Calculated properties

When Ba4PdAs2(11-1) surface [Cc] is calculated with r²SCAN+rVV10 (remark: may be polar), the surface energy per unit area is 0.70 J/m^2. When the (102) surface of HgBeTe2 [I-42d] is calculated with r²SCAN+rVV10, the surface energy per unit area is 0.39 J/m^2.